First-principles data

Compound  Case  Theory  Remark  Core-level O 1s binding energy (from the vacuum level of the adsorbate-free surface, calibrated to one measured line) [eV]  Core-level O 1s binding-energy shift (relative to the substrate's own line) [eV]
dried amorphous SiO2 substrate with exposed, strained silicon sites and 1.4 × 10¹⁴ free OH groups per cm²  O atom (in C4H10O3P; bonded to P, and to Si of the surface) of reacted BuPO3H2 (split into C4H10O3P (on Si) and H (on O)), adsorbed at an areal density of 0.69/nm²  HSE06 ΔSCF on r2SCAN+rVV10 geometries  its lab check passed, but had no case like this; one small patch, and a learned potential made the glass; the surface is metastable, as it has a lower form; other products may be lower  538.86  0.70